an O dangling bond (backed by one Si) with added H near the interface of SiO2 on Si(001) (model 4) (7.4 Å into the amorphous SiO2 from interface 1) was studied in HSE06 (remark: one site in one model; shallow levels aren't counted; a lower structure may be missing), where its single stable charge state over the full range of E_F in the Si gap equals 0.00 e. A Si dangling bond (backed by three Si, a model of the Pb1 centre) with added SH near the interface of Si(001)/Si4O5N2 system (at a depth of 1.1 Å in the Si from interface 2) was studied in HSE06 (remark: one site in one model; shallow levels aren't counted; a lower structure may be missing), where its single stable charge state over the full range of E_F in the Si gap equals 0.00 e. Within HSE06, a Si dangling bond (backed by two Si and one O) with added OH near the interface of HfO2/SiO2 on Si(001) (distance from interface 1 0.6 Å, within Si, upper (001) face adjoining SiO2) (remark: one site in one model; shallow levels aren't counted; a lower structure may be missing) is found to have a single stable charge state over the full range of E_F in the Si gap of 0.00 e. N substituting for the Si atom at a dangling-bond site (three Si back bonds) near the HfO2/Si(001) interface (interface 2 (lower Si(001) face in contact with HfO2), 0.7 Å into the Si) was studied in HSE06 (remark: one site in one model; shallow levels aren't counted), where its single stable charge state over the full range of E_F in the Si gap equals 0.00 e.